DFT results

Q: What does PBEsol on rescaled r2SCAN geometries give for the V_Nb–Cl complex in Nb₄N₃ [I4/mmm, No. 139] (energetically most favorable Nb site, Cl adjacent to 5 Nb and 8 N) (remark: not checked against measurements)?
A: The ZPE-uncorrected E_bind(Cl_i–vacancy) with attraction taken as positive is 2.67 eV and the energy released when the vacancy captures an interstitial Cl atom (positive if exothermic, with r²SCAN zero-point correction) is 2.68 eV.

Q: What does r²SCAN give for the V_B–Cl complex in ZrB₂ [P6/mmm, No. 191] (Cl coordinated by 3 B and 6 Zr) (remark: not checked against measurements)?
A: The ZPE-uncorrected E_bind(Cl_i–vacancy) with attraction taken as positive is 6.37 eV and the Eb of interstitial Cl to the vacancy (with ZPE, Eb > 0 for attraction) is 6.42 eV.